{"compound": "Pt2AuSb2Te4", "space_group": "P-3m1, No. 164", "method": "r²SCAN+rVV10", "atomic volume [Å³/atom]": 24.7}
{"compound": "LiRuO2", "space_group": "C2/m, No. 12", "method": "r²SCAN", "B_0 [GPa]": 131}
{"compound": "LaGdSiO5", "space_group": "P21/c, No. 14", "method": "r²SCAN", "shear modulus G [GPa]": 58, "modulus of elasticity [GPa]": 153}
{"compound": "Sc4RuRhPb2", "space_group": "P4/mmm", "method": "r²SCAN", "magnetic moment per atom [Bohr magnetons per atom]": 0.00}
{"compound": "Ta2Co2GaSb", "space_group": "P-4m2, No. 115", "system": "(112)-oriented surface, spin-unpolarized", "method": "r²SCAN+rVV10", "surface energy [J/m^2]": 2.66}
{"compound": "TlSbO3", "space_group": "R3m", "system": "(01-15) surface", "method": "r²SCAN+rVV10", "surface energy [J/m^2]": 1.01}
{"compound": "Ta7Nb2InS2", "space_group": "P4/mmm, No. 123", "method": "r²SCAN", "magnetic moment per atom [Bohr magnetons per atom]": 0.00}
{"compound": "Ba3NiNb2O9", "space_group": "P63/mmc, No. 194", "method": "GGA-PBEsol", "shear modulus G [GPa]": 57, "modulus of elasticity [GPa]": 148}
{"compound": "Mo3Sb", "space_group": "Pm-3n", "system": "(210) surface", "method": "r²SCAN", "E_vac − E_F [eV]": 4.28}
{"compound": "Sc2Hf2N3", "space_group": "R-3m, No. 166", "method": "r²SCAN", "theoretical band gap [eV]": 0.00}
{"compound": "ZrPt2", "space_group": "Pnma", "method": "r²SCAN", "B_0 [GPa]": 204}
{"compound": "CsBaCaH3S", "space_group": "P4/nmm, No. 129", "method": "r²SCAN", "B_0 [GPa]": 16}
{"compound": "Ta3VNi2", "space_group": "Fmm2, No. 42", "method": "r²SCAN", "Fermi velocity (RMS average) [10⁵ m/s]": 2.21, "plasma frequency along the a axis [eV]": 3.48, "b-axis plasma energy ħω_p [eV]": 2.33, "ω_p,c [eV]": 2.79}
{"compound": "Sr4Ta2O9", "space_group": "P21/c, No. 14", "method": "r²SCAN", "enthalpy of formation [eV per atom]": -3.28}
{"compound": "SrCoGe3", "space_group": "I4mm, No. 107", "method": "r²SCAN", "mass per unit volume [g/cm³]": 6.45, "energy relative to competing phases [meV atom⁻¹]": 36, "cohesive energy E_c [eV per atom]": 3.98, "N(E_F) [per eV per atom]": 0.38}
{"compound": "Ag9Au17Bi", "space_group": "Imm2", "method": "GGA-PBEsol", "atomic volume [Å³/atom]": 17.3}
{"compound": "vacancy-ordered double perovskite Cs2TeCl6", "method": "r²SCAN", "optical dielectric constant calculated with r2SCAN": 3.12}
{"compound": "CuGa3O6", "space_group": "Cm", "method": "r²SCAN+U", "atomic volume [Å³/atom]": 10.4}
{"compound": "ErHfN2", "space_group": "I41/amd", "method": "r²SCAN", "enthalpy of formation [eV per atom]": -2.00}
{"compound": "Nd2CoO4", "space_group": "I4/mmm, No. 139", "system": "(103)-oriented surface", "method": "r²SCAN", "remark": "4f levels left out", "ionization energy [eV]": 4.76}
{"compound": "Lu2Fe3O7", "space_group": "Pnnm, No. 58", "method": "HSE", "theoretical minimum direct energy gap [eV]": 0.85}
{"compound": "Pt2SiP6", "space_group": "P21/c, No. 14", "method": "DD-r²SCANH with spin-orbit coupling", "DD-r²SCANH direct–fundamental gap difference E_g,dir − E_g [eV]": 0.11}
{"compound": "SiTe2", "space_group": "I-42d, No. 122", "system": "B_{Si} defect", "method": "derived from HSE06, and from the study of a defect (r²SCAN, against HSE06's band edges)", "energy separation between the dopant's acceptor level and the closer band edge [eV]": 1.01}
{"compound": "CuZn2AlS4", "space_group": "Pmn21", "system": "(110) surface, slab: large", "method": "the study of adsorption in HSE06+D4 (starting from r²SCAN's structures)", "CO adsorption energy (HSE06+D4) [eV]": -0.56}